First-principles data

PBEsol gives tetragonal Nb₂MoWO₁₀ (P4̄m2) an average volume per atom of 14.0 Å^3/atom. SevenNet-0 (machine-learned potential) gives SrIrNiZn (R3m) an average volume per atom of 20.3 Å^3/atom.